First-principles data

crystal  system  functional  remark  gas-phase electronic part of the Gibbs energy barrier at 25 °C [kJ/mol]  continuum solvation part of the Gibbs energy barrier at 25 °C [kJ/mol]  zero-point part of the Gibbs energy barrier at 25 °C [kJ/mol]  thermal enthalpy part of the Gibbs energy barrier at 25 °C [kJ/mol]  entropic (-TΔS) part of the Gibbs energy barrier at 25 °C [kJ/mol]
hydrolytic Ge–N bond scission by H2O in aqueous solution (oxidised germanium nitride surface modelled as a GeF$_3$-NH$_2$ cluster)  3 further explicit waters, in pure water, associative path  ωB97M-V/SMD//B3LYP-D4  this method missed its lab check  95.9  -7.9  -8.9  -1.5  2.0
Si–N bond-breaking reaction between HF$_2$⁻ and a cluster mimicking silicon nitride (SiF$_3$-NHSiH$_3$) under aqueous conditions  1 further explicit water, etchant at 1 mol/L, associative path  ωB97M-V/SMD//B3LYP-D4  this method missed its lab check; with so few waters the barrier may be far off; ωB97M-V's Si-N barriers are far below those from measured etch rates  62.6  -31.3  -0.2  -2.4  5.8